Calculations on ScRhPtAl [F$\bar{4}$3m, cubic] with DFT (r2SCAN) yield a volume-normalised absorption cross-section of a small spherical particle in water over 400–700 nm of 20 μm²/μm³ and a volume-normalised absorption cross-section of a small spherical particle in water over 700–1350 nm of 7.3 μm²/μm³.
With DFT (r2SCAN), we obtain for Mg$_2$Rh$_4$Pt$_2$B [I4/mmm, tetragonal] a ΔE$_f$ of -0.50 eV per atom.
Calculations on VCrAl [I4mm, tetragonal] with DFT (r2SCAN) yield a total magnetic moment per atom of 0.00 μB per atom.
With DFT (r2SCAN), we obtain for LiCa$_2$SiN$_3$ [P2$_1$/c, monoclinic] a volume per atom of 12.6 Å³/atom.
With r²SCAN+rVV10 shifted to the HSE06 gap, we obtain for Li$_2$SrPuCl$_8$ [P2/m, monoclinic] a calculated absorption onset energy minus bandgap of 0.05 eV, an energy at which direct absorption first reaches 10 per micrometre of 4.46 eV, a direct optical absorption coefficient α at λ = 589 nm of 0.00 per μm and an ideal solar cell efficiency η (thickness L = 0.5 μm, direct absorption) of 10.1 %.
Calculations on CrCoP$_2$ [Pmn2$_1$, orthorhombic] with DFT (r2SCAN) (remark: metallic, and in good metals electrons carry most of the heat) yield a ratio of bulk modulus to shear modulus of 1.45, a compressional wave velocity of 7.10 km/s, a transverse wave speed c$_T$ of 4.26 km/s, a mean sound velocity v$_m$ of 4.71 km/s, a Debye temperature of 606 K and a κ$_L$,min of 1.6 W/(m·K).
Calculations on Ce$_3$Rh$_2$Si$_2$ [Pbcm, orthorhombic] with DFT (r2SCAN) yield a volume per atom of 21.2 Å³/atom.
With r²SCAN+U+rVV10, we obtain for Fr$_4$MnSb$_2$Cl$_{12}$ [R$\bar{3}$m, rhombohedral] a ΔE$_f$ of -1.71 eV per atom.